r2SCAN+SOC predicts that Au4PbGe (I-4m2, #119) has a ΔH_mix relative to Au2Pb (Fd-3m) and Au2Ge (Fd-3m) of -0.440 meV/atom.